Calculations on Ba3Mg2Cu2As4 (P-3m1) (+1% uniaxial strain along [11-20]) with r2SCAN yield a calculated minimum direct energy gap of 0.857 eV.
With r2SCAN+D3(BJ), we obtain for Na2AlBSe4 (I-4) a calculated minimum direct energy gap of 3.373 eV.
With HSE06, we obtain for B20 cobalt monosilicide (P2_13) (uniaxially strained by -1% along [111]) an elastic strain energy of 1.192 meV/atom and a σ_uniaxial (tensile > 0) of -3.091 GPa.
With PET-OMat-S (machine-learned potential), we obtain for V6NiBi2 (P-62m) an incompressibility of 103 GPa.